Simulation summary

| Formula | Symmetry | Case | Theory | Remark | Smallest-magnitude principal value of the ¹⁷⁷Hf hyperfine tensor [MHz] | Hafnium-177 hyperfine interaction tensor eigenvalue with the middle absolute value [MHz] | Hafnium-177 hyperfine interaction tensor eigenvalue farthest from zero [MHz] |
|---|---|---|---|---|---|---|---|
| monoclinic HfO2 | P21/c | Mg on Hf's site next to Y on Hf's site, charge 0, spin 1/2, about C1 symmetry, nucleus: Hf with 7 O at 2.05 to 2.29 Å, 2.29 Å from the atom with the most spin | HSE06 | the isotropic part lacks core polarization | -7.02 | -7.87 | -8.18 |
| ordered Hf0.5Zr0.5O2 | Pc, monoclinic | tungsten–oxygen defect pair (W_Hf–O_i), polar orthorhombic phase, Hf and Zr in alternate (001) planes, charge -2, spin 1, about C1 symmetry, nucleus: Hf with 8 O at 2.07 to 2.35 Å, 3.5 Å from the atom with the most spin | HSE06 | hardly checked against measurements for such a metal; the isotropic part lacks core polarization | 9.23 | 9.67 | 10.9 |